Calculated properties

Task: estimate the r²SCAN+rVV10 result for the polar Pca2₁ phase of ZrO2 with 6.25 cat.% Sr and 6.25 cat.% Mo (zero external stress, one Zr28Sr2Mo2O64 SQS supercell, one domain, index 1 for the long axis and 3 for the polar axis, pointing along P relative to fluorite) (remark: not checked against measurements; functionals disagree widely).
Answer: d33,f (clamped film, along c) -8.73 pm/V

Task: estimate the LDA result for wurtzite AlN with Sc on 16.7% of the cation sites ((0001) film at -3% biaxial strain, one quasi-random Al40Sc8N48 cell, single domain) (remark: not checked against measurements).
Answer: piezoelectric strain coefficient d33,f of a clamped thin film, normal to the film plane 3.69 pm/V

Task: estimate the r²SCAN result for Al/F co-substituted polar orthorhombic Hf0.5Zr0.5O2, Al at 12.5% of the cation sublattice and F at 6.25% of the anion sublattice (zero external stress, one Hf14Zr14Al4O60F4 SQS supercell, one domain, index 1 for the long axis and 3 for the polar axis, pointing along P relative to fluorite) (remark: not checked against measurements; a more distorted form of the stress-free polar phase is lower).
Answer: d33,f (clamped film, along c) -5.27 pm/V

Task: estimate the GGA-PBEsol result for Hf0.5Zr0.5O2:Gd (Pca2₁, 6.25% cation-site substitution, 1.56% of O sites vacant for charge balance) ((001) film, +2% biaxial strain, Hf15Zr15Gd2O63 SQS cell, single domain, axis 1 = long axis, axis 3 ∥ P (fluorite reference)) (remark: not checked against measurements).
Answer: piezoelectric strain coefficient d33,f of a clamped thin film, normal to the film plane -6.06 pm/V

Q: What does r²SCAN+rVV10 give for ZrO2 in space group Pca2₁ (No. 29) (ε_biax = +1%, (111) film, monodomain, axes: 1 long, 3 along P (P = 0 in fluorite)) (remark: not checked against measurements)?
A: The piezoelectric strain coefficient d33,f of a clamped thin film, normal to the film plane is -1.84 pm/V.

Task: estimate the GGA-PBEsol result for wurtzite AlN with Mg on 8.33% of the cation sites and Si on 8.33% of the cation sites ((0001) film at +1% biaxial strain, one quasi-random Al40Mg4Si4N48 cell, single domain) (remark: the same calculation in r2SCAN+rVV10 missed its lab check).
Answer: piezoelectric strain coefficient d33,f of a clamped thin film, normal to the film plane 5.81 pm/V

Q: What does r²SCAN+rVV10 give for Hf0.5Zr0.5O2:Al (Pca2₁, 6.25% cation-site substitution, 1.56% of O sites vacant for charge balance) ((001) film, +2% biaxial strain, Hf15Zr15Al2O63 SQS cell, single domain, axis 1 = long axis, axis 3 ∥ P (fluorite reference)) (remark: not checked against measurements)?
A: The piezoelectric strain coefficient d33,f of a clamped thin film, normal to the film plane is -5.04 pm/V.

Task: estimate the LDA result for Si-doped wurtzite Al0.75Sc0.25N with Si on 6.25% of cation sites and charge-compensating vacancies on 2.08% of cation sites (film orientation (0001), -1% biaxial strain, single quasi-random Al32Sc12Si3N48 supercell, mono-domain) (remark: the same calculation in r2SCAN+rVV10 missed its lab check).
Answer: piezoelectric strain coefficient d33,f of a clamped thin film, normal to the film plane 8.73 pm/V

Q: What does r²SCAN give for polar orthorhombic (Pca21) Hf0.5Zr0.5O2 with Mg on 6.25% of the cation sites and compensating vacancies on 3.12% of the O sites ((001) film at +2% biaxial strain, one quasi-random Hf15Zr15Mg2O62 cell, single domain, axis 1 the long one and 3 along the polarization as counted from fluorite) (remark: not checked against measurements)?
A: The piezoelectric strain coefficient d33,f of a clamped thin film, normal to the film plane is -3.91 pm/V.

Task: estimate the GGA-PBEsol result for wurtzite-structure GaN containing 8.33 at.% zinc and 8.33 at.% hafnium relative to total cations (film orientation (0001), 0% biaxial strain, single quasi-random Ga40Zn4Hf4N48 supercell, mono-domain) (remark: the same calculation in r2SCAN+rVV10 missed its lab check).
Answer: piezoelectric strain coefficient d33,f of a clamped thin film, normal to the film plane 3.63 pm/V

Q: What does r²SCAN+rVV10 give for ZrO2:Sr (Pca2₁, 3.12% cation-site substitution, 1.56% of O sites vacant for charge balance) ((111) film, -3% biaxial strain, Zr31SrO63 SQS cell, single domain, axis 1 = long axis, axis 3 ∥ P (fluorite reference)) (remark: not checked against measurements)?
A: The piezoelectric strain coefficient d33,f of a clamped thin film, normal to the film plane is -6.22 pm/V.

Task: estimate the r²SCAN+rVV10 result for the polar Pca2₁ phase of Hf0.5Zr0.5O2 with 12.5 cat.% Ga and 12.5 cat.% Nb (zero external stress, one Hf12Zr12Ga4Nb4O64 SQS supercell, one domain, index 1 for the long axis and 3 for the polar axis, pointing along P relative to fluorite) (remark: not checked against measurements; functionals disagree widely).
Answer: d33,f (clamped film, along c) -5.71 pm/V

Task: estimate the r²SCAN+rVV10 result for ZrO2:Gd (Pca2₁, 6.25% cation-site substitution, 1.56% of O sites vacant for charge balance) ((001) film, +1% biaxial strain, Zr30Gd2O63 SQS cell, single domain, axis 1 = long axis, axis 3 ∥ P (fluorite reference)) (remark: not checked against measurements).
Answer: piezoelectric strain coefficient d33,f of a clamped thin film, normal to the film plane -4.41 pm/V

Q: What does LDA give for HfO2:Sr (Pca2₁, 6.25% cation-site substitution, 3.12% of O sites vacant for charge balance) ((111) film, +2% biaxial strain, Hf30Sr2O62 SQS cell, single domain, axis 1 = long axis, axis 3 ∥ P (fluorite reference)) (remark: not checked against measurements; the polar phase is strongly distorted)?
A: The piezoelectric strain coefficient d33,f of a clamped thin film, normal to the film plane is 1.75 pm/V.

Task: estimate the GGA-PBEsol result for wurtzite AlN alloyed with Lu at 33.3% of the cation sites (film orientation (0001), +2% biaxial strain, single quasi-random Al32Lu16N48 supercell, mono-domain) (remark: the same calculation in r2SCAN+rVV10 missed its lab check).
Answer: piezoelectric strain coefficient d33,f of a clamped thin film, normal to the film plane 16.20 pm/V

Task: estimate the GGA-PBEsol result for wurtzite-structure AlN containing 16.7 at.% magnesium and 16.7 at.% titanium relative to total cations (film orientation (0001), -1% biaxial strain, single quasi-random Al32Mg8Ti8N48 supercell, mono-domain) (remark: the same calculation in r2SCAN+rVV10 missed its lab check).
Answer: piezoelectric strain coefficient d33,f of a clamped thin film, normal to the film plane 6.31 pm/V

Task: estimate the r²SCAN+rVV10 result for polar orthorhombic (Pca21) HfO2 with Ca on 3.12% of the cation sites and compensating vacancies on 1.56% of the O sites ((111) film at -3% biaxial strain, one quasi-random Hf31CaO63 cell, single domain, axis 1 the long one and 3 along the polarization as counted from fluorite) (remark: not checked against measurements).
Answer: piezoelectric strain coefficient d33,f of a clamped thin film, normal to the film plane -4.00 pm/V

Q: What does LDA give for Si-doped wurtzite AlN with Si on 6.25% of cation sites and charge-compensating vacancies on 2.08% of cation sites (film orientation (0001), +2% biaxial strain, single quasi-random Al44Si3N48 supercell, mono-domain) (remark: the same calculation in r2SCAN+rVV10 missed its lab check)?
A: The piezoelectric strain coefficient d33,f of a clamped thin film, normal to the film plane is 7.02 pm/V.

Task: estimate the r²SCAN+rVV10 result for wurtzite AlN with Mg on 16.7% of the cation sites and Zr on 16.7% of the cation sites ((0001) film at -1% biaxial strain, one quasi-random Al32Mg8Zr8N48 cell, single domain) (remark: this method missed its lab check).
Answer: piezoelectric strain coefficient d33,f of a clamped thin film, normal to the film plane 8.02 pm/V

Task: estimate the LDA result for Hf0.5Zr0.5O2:Dy (Pca2₁, 18.8% cation-site substitution, 4.69% of O sites vacant for charge balance) (zero external stress, one Hf13Zr13Dy6O61 SQS supercell, one domain, index 1 for the long axis and 3 for the polar axis, pointing along P relative to fluorite) (remark: not checked against measurements; the polar phase is strongly distorted; a more distorted form of the stress-free polar phase is lower; functionals disagree widely).
Answer: d33,f (clamped film, along c) 0.25 pm/V

Q: What does GGA-PBEsol give for polar orthorhombic Hf0.5Zr0.5O2 (space group 29) with a cation-site Ce fraction of 6.25% ((001) film, 0% biaxial strain, Hf15Zr15Ce2O64 SQS cell, single domain, axis 1 = long axis, axis 3 ∥ P (fluorite reference)) (remark: not checked against measurements)?
A: The piezoelectric strain coefficient d33,f of a clamped thin film, normal to the film plane is -4.13 pm/V.

Task: estimate the LDA result for wurtzite Al0.75Sc0.25N with Zr on 6.25% of the cation sites and compensating vacancies on 2.08% of the cation sites ((0001) film at -1% biaxial strain, one quasi-random Al32Sc12Zr3N48 cell, single domain) (remark: the same calculation in r2SCAN+rVV10 missed its lab check).
Answer: piezoelectric strain coefficient d33,f of a clamped thin film, normal to the film plane 12.68 pm/V

Q: What does LDA give for wurtzite AlN with Mg on 16.7% of the cation sites and Hf on 16.7% of the cation sites ((0001) film at 0% biaxial strain, one quasi-random Al32Mg8Hf8N48 cell, single domain) (remark: the same calculation in r2SCAN+rVV10 missed its lab check)?
A: The piezoelectric strain coefficient d33,f of a clamped thin film, normal to the film plane is 11.96 pm/V.

Q: What does LDA give for wurtzite GaN alloyed with In at 8.33% of the cation sites (film orientation (0001), +2% biaxial strain, single quasi-random Ga44In4N48 supercell, mono-domain) (remark: the same calculation in r2SCAN+rVV10 missed its lab check)?
A: The piezoelectric strain coefficient d33,f of a clamped thin film, normal to the film plane is 3.16 pm/V.

Q: What does GGA-PBEsol give for wurtzite GaN alloyed with B at 8.33% of the cation sites (film orientation (0001), -3% biaxial strain, single quasi-random Ga44B4N48 supercell, mono-domain) (remark: the same calculation in r2SCAN+rVV10 missed its lab check; functionals disagree widely)?
A: The piezoelectric strain coefficient d33,f of a clamped thin film, normal to the film plane is 0.40 pm/V.

Task: estimate the LDA result for ZrO2:Sc (Pca2₁, 6.25% cation-site substitution, 1.56% of O sites vacant for charge balance) ((001) film, -2% biaxial strain, Zr30Sc2O63 SQS cell, single domain, axis 1 = long axis, axis 3 ∥ P (fluorite reference)) (remark: not checked against measurements; functionals disagree widely).
Answer: piezoelectric strain coefficient d33,f of a clamped thin film, normal to the film plane -2.28 pm/V

Q: What does r²SCAN give for the polar Pca2₁ phase of Hf0.5Zr0.5O2 with 6.25 cat.% La and 6.25 cat.% P (zero external stress, one Hf14Zr14La2P2O64 SQS supercell, one domain, index 1 for the long axis and 3 for the polar axis, pointing along P relative to fluorite) (remark: not checked against measurements; the polar phase is strongly distorted; a more distorted form of the stress-free polar phase is lower; functionals disagree widely)?
A: The d33,f (clamped film, along c) is -1.44 pm/V.

Task: estimate the r²SCAN+rVV10 result for wurtzite GaN alloyed with Gd at 16.7% of the cation sites (film orientation (0001), -2% biaxial strain, single quasi-random Ga40Gd8N48 supercell, mono-domain) (remark: this method missed its lab check).
Answer: piezoelectric strain coefficient d33,f of a clamped thin film, normal to the film plane 2.38 pm/V

Task: estimate the r²SCAN+rVV10 result for polar orthorhombic HfO2 (space group 29) with a cation-site Ti fraction of 6.25% ((111) film, -1% biaxial strain, Hf30Ti2O64 SQS cell, single domain, axis 1 = long axis, axis 3 ∥ P (fluorite reference)) (remark: not checked against measurements).
Answer: piezoelectric strain coefficient d33,f of a clamped thin film, normal to the film plane -1.67 pm/V

Task: estimate the GGA-PBEsol result for HfO2:La (Pca2₁, 6.25% cation-site substitution, 1.56% of O sites vacant for charge balance) ((001) film, +1% biaxial strain, Hf30La2O63 SQS cell, single domain, axis 1 = long axis, axis 3 ∥ P (fluorite reference)) (remark: not checked against measurements).
Answer: piezoelectric strain coefficient d33,f of a clamped thin film, normal to the film plane -4.93 pm/V

Q: What does r²SCAN+rVV10 give for the polar Pca2₁ phase of HfO2 with 6.25 cat.% La and 6.25 cat.% Ta ((001) film, 0% biaxial strain, Hf28La2Ta2O64 SQS cell, single domain, axis 1 = long axis, axis 3 ∥ P (fluorite reference)) (remark: not checked against measurements)?
A: The piezoelectric strain coefficient d33,f of a clamped thin film, normal to the film plane is -4.19 pm/V.

Q: What does GGA-PBEsol give for Hf0.5Zr0.5O2:Ca (Pca2₁, 6.25% cation-site substitution, 3.12% of O sites vacant for charge balance) ((001) film, 0% biaxial strain, Hf15Zr15Ca2O62 SQS cell, single domain, axis 1 = long axis, axis 3 ∥ P (fluorite reference)) (remark: not checked against measurements)?
A: The piezoelectric strain coefficient d33,f of a clamped thin film, normal to the film plane is -3.08 pm/V.